DFT results

ωB97X-D3(BJ) run on gaseous SiF3(dmp), name: (3-dimethylaminopropyl)trifluorosilane finished: bond angle ∠(C–Si–N) = 83 degrees, θ_min(F–Si–F) = 96 degrees, ∠(F–Si–F)_max = 114 degrees, smallest angle subtended at silicon by its fluorine and nitrogen neighbours = 82 degrees, max. bond angle F-Si-N = 178 degrees